Simulation summary

* unsupported 4-cation-layer slab model of the rutile (P42/mnm) GeO2 (110) surface, 2×1 in-plane cell, NH takes the place of 2 of the oxygen atoms per 36 Å² of each surface: PBEsol on r2SCAN+rVV10 geometries (remark: not checked against measurements) surface formation energy (mean of both faces, relative to the crystal and free NH3 and H2O at 0 K) 1.08 J/m2, energy relative to the bulk rutile (P42/mnm) phase and free NH3 and H2O at 0 K 302.3 meV per cation, substitution energy relative to the clean slab, per O replaced by NH, with NH3 as reactant and H2O as by-product (negative if exothermic) 0.093 eV
* InGaZnO4 in the amorphous phase, O atom (bonded to 1 In, 1 Ga and 1 Zn; 3.16 Å from the defect) at an O vacancy (charge +2; the missing O was bonded to 1 In, 1 Ga and 1 Zn; nearest metals Zn at 2.3 Å, In at 2.6 Å, Ga at 2.7 Å, Zn at 3.2 Å and In at 3.4 Å): HSE06 on r2SCAN geometries (remark: such values missed their lab check; a learned potential made the glass) C_Q(¹⁷O) 5.83 MHz
* adlayer of atomic N on N-terminated ε-TaN(10-11), supercell area of 1.12 nm²: rev-vdW-DF2 (remark: not checked against measurements; the surface itself rearranges; lies above a mixture of thinner and denser layers in rev-vdW-DF2) ΔEf per adsorbate at 8.0 nm^-2 vs. N2(g), mean -0.18 eV, ΔEf per adsorbate at 8.9 nm^-2 vs. N2(g), mean -0.07 eV
* reaction NbOBr2(g) → NbBr2(g) + O(g): r2SCAN-D4//ωB97X-D3(BJ) (remark: not checked against measurements) bond dissociation energy at 0 K 7.47 eV
* Lu5Ge3 (No. 193), r²SCAN geometry: r2SCAN+SOC + Boltzmann transport with a constant mean free path (remark: the same calculation in r2SCAN missed its lab check) Hall carrier concentration nH at 295 K (from the magnitude of the mean RH) 0.516 ×10²² cm⁻³, carrier Hall mobility normalised to a mean free path of 1 nm at 295 K 3.08 cm² V⁻¹ s⁻¹
* Ru(CO)3 + CH3CH2I → Ru(C2H5)I(CO)3 (gas phase, oxidative addition): transition-state theory with Eckart tunneling on PBE0-D3(BJ)//ωB97X-D3(BJ) (remark: the same calculation in ωB97M-V missed its lab check on rates; a lower saddle may exist; part of the path wasn't followed, so the barrier may be higher; overstated, as the saddle lies below the reactants; may be far slower at low pressure; backside and radical paths weren't searched) log10 of the high-pressure-limit rate constant (cm³ molecule⁻¹ s⁻¹) at 100 °C -9.6, log10 of the high-pressure-limit rate constant (cm³ molecule⁻¹ s⁻¹) at 200 °C -9.6, log10 of the high-pressure-limit rate constant (cm³ molecule⁻¹ s⁻¹) at 300 °C -9.9, log10 of the high-pressure-limit rate constant (cm³ molecule⁻¹ s⁻¹) at 400 °C -10.6
* HfO2(-111) (monoclinic, hydroxylated, 2.3 terminal OH nm⁻² + 2.3 bridging OH nm⁻²), O atom (in C5HF6O2; bonded to C, and to Hf of the surface; one of 2 alike) of reacted hexafluoroacetylacetone (enol) (split into C5HF6O2 (on Hf) and H (on O)), θ = 0.76 nm⁻²: PBEsol ΔSCF on r2SCAN+rVV10 geometries (remark: its lab check passed, but had no case like this; other products may be lower) EB(O 1s) (adsorbate-free surface E_vac = 0, calibrated to one experimental line) 537.22 eV, O 1s BE shift from the substrate signal 1.87 eV
* (2×1) Si(001) with H termination everywhere else, band of the rock of GeH3 bonded to Ge (4 modes per cell) at the reacting site after the step Ge2H6(g) → GeH3* + GeH3* (at the two atoms of one dimer (bare Ge and bare Ge)), 2.4 nm² surface cell: DFT (PBEsol) (remark: the product may have lower forms) mean harmonic wavenumber weighted by IR intensity 437 cm-1